{"compound": "hydroxylated monoclinic HfO2(-111) surface (2.3 terminal OH/nm², 2.3 bridging OH/nm²)", "system": "surface Hf atom (bonded to 6 O, and to N of the adsorbate; 1.8 Å below the adsorbate-free surface's top heavy atom; one of 2 alike) beside the adsorbed product of the step O-H* + ZrCp(NMe2)3 → O-Zr(C5H5)(NMe2)2* + HNMe2, coverage 0.76 per nm²", "method": "r2SCAN+rVV10", "remark": "the product may have lower forms", "shortest bond length Hf-O [Å]": 2.10, "longest bond length Hf-O [Å]": 2.27, "bond length Hf-N (to the adsorbate) [Å]": 2.36}
{"compound": "wurtzite GaN", "space_group": "P63mc", "system": "As on N's site next to Ca on Ga's site, charge 0, spin 1/2, about C3v symmetry, nucleus: Ga with 4 N at 1.96 to 1.97 Å, 3.12 Å from the atom with the most spin", "method": "PBEsol on HSE06 geometries", "quadrupole coupling eQVzz/h of ⁶⁹Ga [MHz]": 1.13, "net spin on the atom (in its Voronoi cell) [electrons]": 0.004}
{"compound": "Al(CH3)3 adsorbed on Rh(111) precovered with 1.9 acac per nm²", "system": "1.57 nm² cell, acac: acetylacetonate", "method": "optB88-vdW//rev-vdW-DF2", "remark": "the same calculation in rev-vdW-DF2 missed its lab check on clean surfaces; an adsorbed state may be short-lived", "adsorption energy (negative if bound) [eV]": -1.90}
{"compound": "Ge(111) with a full monolayer of H, one bound to each top Ge atom", "system": "O atom (in ClMoO2; bonded to Mo; one of 2 alike) of the adsorbed product of the step Ge-H* + MoO2Cl2 → Ge-MoO2Cl* + HCl, coverage 0.80 per nm²", "method": "r2SCAN+rVV10", "remark": "the product may have lower forms", "bond length O-Mo [Å]": 1.69, "height above the adsorbate-free surface's top heavy atom [Å]": 2.9}
{"compound": "amorphous mixed oxide of indium, gallium and zinc in the atomic proportions 1:3:6", "system": "O atom (neighbours Zn at 1.86 Å (which has 4 O), Zn at 1.87 Å (4 O), Zn at 1.93 Å (4 O)), defect-free, quenched sample 8, 1 eV broadening, energy scale calibrated to ZnO's measured peak", "method": "r2SCAN with a full core hole", "remark": "such values missed their lab check; a learned potential made the glass", "onset of the O K-edge absorption (where the cross-section reaches 0.25 Mb) [eV]": 531.84, "centroid of the O K-edge absorption (over 528 to 548 eV) [eV]": 538.75, "peak energy of the O K-edge absorption (1st of 3 peaks) [eV]": 534.8, "peak energy of the O K-edge absorption (2nd of 3 peaks) [eV]": 536.9, "peak energy of the O K-edge absorption (3rd of 3 peaks) [eV]": 543.1}
{"compound": "ZrSiO4", "space_group": "I4_1/amd, No. 141", "system": "P substituting for Si complexed with an O vacancy, charge 0, spin 1/2, about Cs symmetry, nucleus: O with 1 P at 1.63 Å and 2 Zr at 2.16 to 2.25 Å, 4.31 Å from the atom with the most spin, mean of 2 alike", "method": "DD-PBE0 on HSE06 geometries", "isotropic ¹⁷O hyperfine coupling a [MHz]": -28.5, "axial ¹⁷O hyperfine coupling b (A∥ = a + 2b) [MHz]": -3.47, "quadrupole coupling eQVzz/h of ¹⁷O [MHz]": -4.76, "net spin on the atom (in its Voronoi cell) [electrons]": 0.022}
{"compound": "Al(CH3)I2 + HI → AlI3 + CH4 (gas-phase protonolysis)", "method": "ωB97X-D3(BJ)", "activation entropy at 298 K and 1 bar (from separated reactants, singlet path) [J/(mol K)]": -158.7, "zero-point contribution to the activation enthalpy (from separated reactants, singlet path) [kJ/mol]": 0.9}
{"compound": "SiCl3OCH3 + CH3OH → SiCl2(OCH3)2 + HCl (gas-phase protonolysis)", "method": "CCSD(T)//ωB97X-D3(BJ)", "remark": "the same calculation in ωB97M-V missed its lab check on activation energies", "activation enthalpy at 298 K (from separated reactants, singlet path) [kJ/mol]": 61.0}
{"compound": "Ti2CN", "space_group": "I41/amd", "system": "Ni on C's site, an ordered alloy", "method": "optB86b-vdW on r2SCAN geometries", "remark": "not checked against measurements", "solution energy (against bulk Ni and diamond) [eV]": 3.33}
{"compound": "ZnO:Sc (P6₃mc) with [Sc] = 5.9×10²⁰ cm⁻³ (1.39% of Zn sites)", "system": "periodic array of neutral dopants, at the undoped r2SCAN lattice, no spin-orbit coupling", "method": "LAK on r2SCAN geometries", "remark": "not checked against measurements", "shift of the valence band edge on doping (aligned at the host's cores) [eV]": -0.022, "spectral weight kept by the valence band edge [%]": 96, "share of the valence band edge on Sc [%]": 0.1, "shift of the conduction band edge on doping (aligned at the host's cores) [eV]": 0.011, "spectral weight kept by the conduction band edge [%]": 99, "share of the conduction band edge on Sc [%]": 0.6}
{"compound": "amorphous indium zinc oxide with an atomic In:Zn ratio of 1:5", "system": "O atom (neighbours Zn at 1.96 Å (which has 4 O), Zn at 1.97 Å (4 O), Zn at 2.02 Å (5 O), In at 2.14 Å (6 O)), defect-free, quenched sample 5, 1 eV broadening, energy scale calibrated to ZnO's measured peak", "method": "r2SCAN with a full core hole", "remark": "not checked against measurements; a learned potential made the glass", "peak cross-section of the O K-edge absorption (1st of 3 peaks) [Mb]": 0.96, "peak cross-section of the O K-edge absorption (2nd of 3 peaks) [Mb]": 1.03, "peak cross-section of the O K-edge absorption (3rd of 3 peaks) [Mb]": 0.43}
{"compound": "reaction IrCp(CO)2* → Ir(CO)2* + (Cp)* on Ir(211) precovered with 1.6 (Cp) per nm²", "system": "1.82 nm² cell", "method": "RPBE//rev-vdW-DF2", "remark": "no saddle, and the path may rise further", "energy of the proposed path's top above the adsorbed reactant [eV]": 0.13, "energy of the proposed path's top relative to the gas-phase reactant [eV]": -1.99}
{"compound": "α-cristobalite SiO2(101) with 2.4 OSiMe3 and 2.4 OH per nm²", "system": "O atom (in a molecule with no bond to the surface; bonded to P; accepting an H bond from O) of intact adsorbed BuPO3H2, coverage 0.61 per nm²", "method": "PBEsol ΔSCF on r2SCAN+rVV10 geometries", "remark": "its lab check passed, but had no case like this; one of several forms of this termination", "core-level O 1s binding energy (from the vacuum level of the adsorbate-free surface, calibrated to one measured line) [eV]": 535.88, "core-level O 1s binding-energy shift (relative to the substrate's own line) [eV]": -1.34}
{"compound": "Pd2Al3", "space_group": "P-3m1, No. 164", "system": "unsupported nanowire of diameter 0.98 nm with its axis along [2-1-10], made, 20 atoms per repeat, as Al12Pd8", "method": "RPBE on rescaled r2SCAN geometries", "density of states at the Fermi level [states/(eV atom)]": 0.329}
{"compound": "amorphous gallium zinc oxide with an atomic Ga:Zn ratio of 1:2", "system": "Ga atom (bonded to 4 O at 1.83 to 1.95 Å), defect-free, quenched sample 7", "method": "r2SCAN with semicore states", "remark": "such values missed their lab check; a learned potential made the glass; the sign means little, as η is near 1", "quadrupole coupling C_Q of ⁷¹Ga [MHz]": -13.8}
{"compound": "monoclinic ZrO2", "space_group": "P2_1/c, No. 14", "system": "Si substituting for Zr complexed with Y substituting for Zr, charge 0, spin 1/2, about C1 symmetry, nucleus: Si with 4 O at 1.63 to 1.69 Å, part of the defect, 3.23 Å from the atom with the most spin", "method": "HSE", "remark": "a lower, rearranged state exists; the isotropic part lacks core polarization", "isotropic ²⁹Si hyperfine coupling a [MHz]": 0.77, "axial ²⁹Si hyperfine coupling b (A∥ = a + 2b) [MHz]": -0.28}
{"compound": "C interstitial near the amorphous HfO2/amorphous InGaZn4O7 interface", "system": "4.5 Å into the amorphous InGaZn4O7 from interface 2, bonded to 3 O at charge +4, bonded to 1 Ga + 2 O at charge +2", "method": "HSE", "remark": "one site in one model; the defect moves or rebonds away from this site; this method missed its lab check", "isotropic Ga-69 hyperfine coupling of the atom with the most spin (charge state +3) [MHz]": 3259.0}
{"compound": "amorphous mixed oxide of indium, gallium and zinc in the atomic proportions 2:1:1", "system": "O atom (bonded to 1 In and 2 Ga; 3.30 Å from the defect) at an O vacancy with one H 2.6 Å away (charge -1; as H on metal; the missing O was bonded to 3 In; the metals nearest to the vacant site are In at 1.7 Å, In at 1.8 Å, In at 2.3 Å, In at 3.1 Å and Ga at 3.4 Å)", "method": "r²SCAN", "remark": "such values missed their lab check; a learned potential made the glass; it may ionize in a larger cell; metals trap two of the electrons, and in HSE06 such forms are almost never as stable as charge +1", "quadrupole coupling C_Q of ¹⁷O [MHz]": 4.50, "field-gradient asymmetry η": 0.54}
{"compound": "amorphous In-Ga oxide (In:Ga = 2:1)", "system": "O atom (bonded to 2 In and 1 Ga; 3.21 Å from the defect) at an O vacancy (charge +2; the missing O was bonded to 1 In and 2 Ga; nearest metals Ga at 2.1 Å, In at 2.2 Å, Ga at 2.6 Å, Ga at 2.8 Å and In at 3.6 Å)", "method": "LAK on r2SCAN geometries", "remark": "such values missed their lab check; a learned potential made the glass; includes a lasting rearrangement of the glass; the sign means little, as η is near 1", "quadrupole coupling C_Q of ¹⁷O [MHz]": -4.75}
{"compound": "freestanding (0001)-oriented film of wurtzite ZnO (P63mc, 7 cation layers thick)", "system": "2×2 cell, with 2 × (OH⁻ added on the positive face and H⁺ added on the negative face), doped with 1 Ga for Zn and 1 N for O per 36 Å² cell, dopants in the outermost cation layer at the polarization's positive face", "method": "one-shot HSE06 on r2SCAN+rVV10 orbitals and geometries", "remark": "not checked against measurements; sensitive to the arrangement of H; the k-mesh can miss a band edge", "ionisation energy (polarization's positive face) [eV]": 6.00, "ionisation energy (polarization's negative face) [eV]": 5.34, "electron affinity (polarization's positive face) [eV]": 3.79, "electron affinity (polarization's negative face) [eV]": 3.14, "computed band gap (counting any surface states) [eV]": 2.2}
{"compound": "alpha-Ga2O3", "space_group": "R-3c", "system": "Mn on Ga's site, charge +1, 3 unpaired electrons, no free-carrier scattering, 1e20 defects/cm³, averaged over directions", "method": "PBEsol (partly with r2SCAN force constants) + T-matrix and Boltzmann transport", "remark": "the same calculation in r2SCAN missed its lab check on dopants that give free carriers; the defect's scattering is probably a little low; leaves out scattering by the defect's spin or reorientation", "lattice thermal conductivity at 300 K (free paths limited by boundaries to 20 nm) [W/(m K)]": 5.52, "lattice thermal conductivity at 300 K (free paths limited by boundaries to 100 nm) [W/(m K)]": 8.47, "lattice thermal conductivity at 300 K (free paths limited by boundaries to 1000 nm) [W/(m K)]": 12.4}
{"compound": "gas-phase abstraction Ir(cod)Cp + H → Ir(cyclo[CH2CH2CHCHCH2CHCHCH])Cp + H2", "system": "cod: 1,5-cyclooctadiene", "method": "ωB97X-D3(BJ)", "activation entropy at 298 K and 1 bar (from separated reactants, doublet path) [J/(mol K)]": -95.0, "zero-point contribution to the activation enthalpy (from separated reactants, doublet path) [kJ/mol]": -6.5}
{"compound": "normal spinel MgAl2O4", "system": "Bi substituting for Al", "method": "DD-RSH-CAM", "remark": "spin-orbit coupling matters here, and is left out; a charge may not be stable; the host's gap may be too wide", "transition level above valence band (+2/+1) [eV]": 4.11, "transition level below conduction band (+2/+1) [eV]": 5.13, "transition level above valence band (+1/0) [eV]": 4.15, "transition level below conduction band (+1/0) [eV]": 5.09}
{"compound": "transition state for diffusion of C into the Si/Ti-terminated C54-TiSi2(131) surface", "system": "axes a < b < c, 1.4 C atoms/nm², between its most stable site on the surface and that up to 2.15 Å deep", "method": "rev-vdW-DF2", "remark": "the highest saddle may be that of a move along the surface; rough, as the saddle is mainly a motion of other atoms; the saddle leads to a state with a displaced host atom", "vibrational frequency of C in the fixed host (lower of two modes across the path) [cm⁻¹]": 421, "vibrational frequency of C in the fixed host (higher of two modes across the path) [cm⁻¹]": 668}
{"compound": "bare Ru(0001) slab", "system": "one impact of a neutral 50 eV Ar atom, incident along the normal, aimed at a point 0.1 Å from the middle of the widest gap between the top atoms, on a line that passes 1.46 Å from Ru at the top and 1.58 Å from Ru at the top, slab at 0 K, depths below the host's highest atom, negative above it", "method": "r2SCAN molecular dynamics", "remark": "one trajectory, not a mean", "gain in potential energy (at 0.8 fs) [eV]": -0.03, "gain in potential energy (at 5 fs) [eV]": 0.01, "gain in potential energy (at 9.2 fs) [eV]": 0.35, "gain in potential energy (at 13.4 fs) [eV]": 1.77, "gain in potential energy (at 17.8 fs) [eV]": 6.70, "gain in potential energy (at 22.6 fs) [eV]": 19.70}
{"compound": "wurtzite ZnS containing 25 at.% magnesium relative to total cations", "system": "stress-free, one quasi-random Zn36Mg12S48 cell, uniform polarization reversal through the layered hexagonal structure", "method": "LDA", "remark": "not checked against measurements", "switching barrier [meV per formula unit]": 275.7, "energy of the reversed state relative to the start, with the dopants left in place [meV per formula unit]": 0.2}
{"compound": "Si(100)-(2×1), with one NH2 and one H on each dimer, and every NH2 on the same side of the row", "system": "C atom (in C5H2F6O2; bonded to 3 F and C; one of 2 alike) of reacted hexafluoroacetylacetone (enol) (inserted into a surface Si-Si bond), coverage 0.85 per nm²", "method": "HSE06 ΔSCF on r2SCAN+rVV10 geometries", "remark": "not checked against measurements; other products may be lower; less sure, as electrons probably drifted into a level that the hole pulls down", "core-level C 1s binding-energy shift (relative to C bonded to 3 F and C in gaseous Hhfac, a mean over 2 such atoms) [eV]": -2.12}
{"compound": "Ru at the coincidence interface of W(001) with TiN(001)", "system": "one solute atom per 0.80 nm², matched at 8:9 surface cells, rotated by 45°, TiN strained by -0.2% and -0.2%", "method": "r²SCAN", "remark": "this method missed its lab check; an idealized interface, with no sites tried inside the TiN", "Rice-Wang change in the work of separation per solute atom (negative if embrittling) (solute on the TiN fracture surface) [eV]": 3.95, "change in the work of separation per area (solute on the TiN fracture surface) [J/m²]": 0.79}
{"compound": "MoSi2(110) surface step SiBr2I2(a) → SiBrI2(a) + Br(a) (tetragonal phase, Mo/Si-terminated)", "method": "harmonic transition-state theory on RPBE//rev-vdW-DF2", "remark": "the barrier may be too low, as DFT didn't follow the whole path", "log10 of the forward rate constant in s⁻¹ (200 °C)": 10.0, "log10 of the forward rate constant in s⁻¹ (300 °C)": 10.5, "log10 of the forward rate constant in s⁻¹ (400 °C)": 10.8, "log10 of the backward rate constant in s⁻¹ (300 °C, per site at unit coverages)": 3.0, "log10 of the reaction probability per collision from the gas (300 °C)": 0.0}
{"compound": "α-Al2O3", "space_group": "R-3c, No. 167", "system": "interstitial Pt atom, charge +1, spin 1/2, about C1 symmetry, nucleus: Al with 4 O at 1.75 to 1.95 Å and 1 Pt at 2.19 Å, 2.19 Å from the atom with the most spin", "method": "HSE", "remark": "the isotropic part lacks core polarization", "isotropic ²⁷Al hyperfine coupling a [MHz]": -35.5, "axial ²⁷Al hyperfine coupling b (A∥ = a + 2b) [MHz]": -0.71}
{"compound": "the reaction AlH3(N(CH3)3)* → AlH3* + N(CH3)3* on Al-terminated RuAl(100) precovered with 7.4 CO per nm²", "system": "1.07 nm² cell", "method": "harmonic transition-state theory on optB88-vdW//rev-vdW-DF2", "remark": "the same calculation in rev-vdW-DF2 missed its lab check on clean surfaces' barriers; only an estimate, as no saddle converged; may be too fast, as any rise to the separated fragments isn't counted", "log10 of the forward rate constant in s⁻¹ (200 °C)": 0.5, "log10 of the forward rate constant in s⁻¹ (300 °C)": 2.9, "log10 of the forward rate constant in s⁻¹ (400 °C)": 4.5, "log10 of the reaction probability per collision from the gas (300 °C, if the layer doesn't block it)": 0.0}
{"compound": "TiB2", "space_group": "P6/mmm, No. 191", "system": "vanadium diffusion by exchange with a vacancy, on Ti's site, paired with a vacancy of Ti", "method": "PBEsol on r2SCAN geometries", "remark": "not checked against measurements; may not be converged with the cell's size", "solute-vacancy binding energy (positive if they attract) [eV]": 0.26}